DFT (PBEsol) predicts that YTlSSe in P6₃mc has a C13 of 30.22 GPa, a C33 of 83.51 GPa, a C44 of 25.18 GPa, a Poisson's ratio (Voigt–Reuss–Hill average) of 0.271, a longitudinal sound velocity v_l (polycrystalline) of 3.554 km/s and a polycrystalline transverse sound velocity of 1.993 km/s.
DFT (PBEsol) gives Zr₃Te in P4/mmm a C13 of 65.18 GPa, a C33 of 183.9 GPa, a C44 of 60.77 GPa, a Poisson's ratio (Voigt–Reuss–Hill average) of 0.282, a longitudinal sound velocity v_l (polycrystalline) of 4.887 km/s and a polycrystalline transverse sound velocity of 2.693 km/s.
DFT (PBEsol) predicts that Mg2SnSiN4 in I-42m has a C13 of 114.8 GPa, a C33 of 234.0 GPa, a C44 of 107.8 GPa and a Poisson's ratio (Voigt–Reuss–Hill average) of 0.286.
DFT (PBEsol) predicts that ordered AlP₀.₂Sb₀.₈ in I-4 has a C13 of 44.62 GPa, a C33 of 88.42 GPa, a C44 of 40.46 GPa, a Poisson's ratio (Voigt–Reuss–Hill average) of 0.273, a Vickers hardness H_V from an empirical formula of 4.769 GPa and a longitudinal sound velocity v_l (polycrystalline) of 5.035 km/s.
r2SCAN meta-GGA gives FeZn₂ in I4₁/amd a C13 of 111.2 GPa, a C33 of 147.6 GPa, a C44 of 90.59 GPa, a max. atomic spin moment m_s of 2.840 Bohr magnetons, a Poisson's ratio (Voigt–Reuss–Hill average) of 0.313 and a longitudinal sound velocity v_l (polycrystalline) of 4.912 km/s.
DFT (PBEsol) gives MnHfAs₂ in P-3m1 a C13 of 57.92 GPa, a C33 of 119.5 GPa, a C44 of 88.63 GPa, a max. atomic spin moment m_s of 3.207 Bohr magnetons and a Poisson's ratio (Voigt–Reuss–Hill average) of 0.228.
DFT (PBEsol) predicts that Hf2CrB6 in P6/mmm has a C13 of 120.2 GPa, a C33 of 437.3 GPa, a C44 of 222.0 GPa, a max. atomic spin moment m_s of 1.789 Bohr magnetons, a Poisson's ratio (Voigt–Reuss–Hill average) of 0.155 and a longitudinal sound velocity v_l (polycrystalline) of 7.617 km/s.
DFT (PBEsol) predicts that BaRhTeO6 in P312 has a C13 of 56.77 GPa, a C33 of 113.6 GPa, a C44 of 33.39 GPa, a max. atomic spin moment m_s of 0.514 Bohr magnetons, a Poisson's ratio (Voigt–Reuss–Hill average) of 0.338 and a longitudinal sound velocity v_l (polycrystalline) of 5.072 km/s.